First-principles data

| Crystal | System | Functional | Remark | Result |
|---|---|---|---|---|
| m-Hf0.5Zr0.5O2 (111) slab in vacuum (P21/c, 5 cation layers) | 1 HF adsorbed on each side of the slab per 49 Å² cell, alternating Hf and Zr cation planes | one-shot HSE06 on r2SCAN+rVV10 orbitals and geometries | not checked against measurements; sensitive to the arrangement of H; the k-mesh can miss a band edge | ionisation energy (mean of both faces) 8.36 eV; electron affinity (mean of both faces) 2.80 eV; calculated band gap (counting any surface states) 5.56 eV |
| isolated slab with 8 metal-atom layers built from bulk ferroelectric Pca21 HfO2 in the (011) orientation | P ∥ c, 3 H2O(ads) per face and 1 H⁺ transferred (+ face → − face) per 37 Å² cell | r2SCAN+rVV10 | the same calculation in HSE06 missed its lab check; some molecules are loosely bound and turn easily; sensitive to the arrangement of H; the k-mesh can miss a band edge | ionisation energy (from the bulk band edge, polarization's positive face) 6.55 eV; ionisation energy (from the bulk band edge, polarization's negative face) 6.63 eV |
| a free-standing (101) film of 5 cation layers cut from tetragonal (P42/nmc) ZrO2 | indexed on a 3.6 × 3.6 × 5.2 Å cell, at +1.5% biaxial strain, bare | r2SCAN+rVV10 | not checked against measurements; it may have no barrier to the lower form; only metastable; the k-mesh can miss a band edge | ionisation energy (mean of both faces) 7.07 eV; electron affinity (mean of both faces) 2.75 eV; calculated band gap (counting any surface states) 4.31 eV |